Calculated properties

NbSn<sub>2</sub>PtTe<sub>4</sub>Se<sub>4</sub> (space group P2/m) / r²SCAN+D3(BJ) / mass density 6.811 g/cm^3 / ⟨d<sub>NN</sub>⟩ 2.643 Å / unit-cell parameter a 6.135 Å / unit cell dimension b 7.836 Å / c lattice constant 6.862 Å / β angle of the conventional unit cell 92.57 °